{"compound": "HfFeCoNi", "space_group": "Pmm2", "method": "PBEsol", "calculated density [g/cm^3]": 11.22, "mean nearest-neighbor separation [Å]": 2.498, "lattice parameter along the a axis [Å]": 3.081, "cell length b [Å]": 3.162, "length of lattice vector c [Å]": 5.347, "average distance from the Hf site to its 12 nearest neighbors [Å]": 2.723}
{"compound": "lithium tetrafluoroborate", "space_group": "P-43m, no. 215", "method": "PBE", "compression modulus [GPa]": 38}